Computed values

- Mg3ZnO4 [Imm2], (100) surface, 8.7 Å film: r²SCAN+D3(BJ) electron affinity (EA) 2.4 eV
- CaPdPtGe2 [I-4m2], Ni substituting for Pd, 1 in 5: r2SCAN meta-GGA lattice parameter a 4.288 Å, c 10.10 Å, average distance from the dopant site to its 4 nearest neighbors 2.356 Å, volumetric strain based on volume per atom -1.192 %
- tetragonal Tl2ZnSnSe4 [I-42m, #121], Cd on the Zn site (Cd_Zn), 1 out of 4: OFR2 theoretical largest energy gap near the Fermi level 0.745 eV, theoretical HOMO-LUMO energy gap ΔEHL 0.745 eV
- tetragonal Ir4CuAl5 [P4/mmm, #123], (101) face, 8.8-Å-thick slab: HSE06 hybrid DFT WF 4.0 eV
- Ta3NbCo8 [P-4m2], neutral Ta vacancy (next to 12 Co, 2 Nb and 2 Ta), 24-atom cell, from the pure elements: r2SCAN meta-GGA formation energy E_f 2.6 eV
- tetragonal WRu2 [I4_1/amd, #141]: HSE06 hybrid DFT theoretical bandgap energy 0.0 eV
- Zr4CSb2As, film, in (11-20) orientation,, approximately 7 Å thick, with P on the outermost Sb sites: HSE06 hybrid DFT WF 3.7 eV
- hexagonal Ti6CuGa2 [P-62m, #189], neutral Ti-site vacancy (V_Ti) (12-fold site), pure-element reservoirs, 27-atom supercell: DFT (PBEsol) formation energy E_f 2.4 eV